DFT-r2SCAN gives the Ti3O(201) surface (Cmmm, no. 65) an E_vac − EF of 3.80 eV.
DFT-r2SCAN predicts that the hexagonal divanadium nitride(21-31) surface has an E_vac − EF of 3.80 eV.
DFT-r2SCAN predicts that the (010) surface of Zr3NiPt2 (Cmcm) (no spin) has an E_vac − EF of 3.78 eV.
DFT-r2SCAN predicts that the Ti3N(20-21) surface (P6_322, no. 182) has an E_vac − EF of 3.13 eV.
DFT-r2SCAN gives the Ti3Co4Ga(11-23) surface (R-3m, no. 166) an E_vac − EF of 4.04 eV.
DFT-r2SCAN predicts that the (01-15) surface of Ag2Al3C (P-3m1) has an E_vac − EF of 4.01 eV.
DFT-r2SCAN gives the Ti3Cd2B4(0001) surface (P-3m1, no. 164) an E_vac − EF of 4.54 eV.
DFT-r2SCAN predicts that the (001) surface of Zr2MoCN (P4/nmm) has an E_vac − EF of 2.33 eV.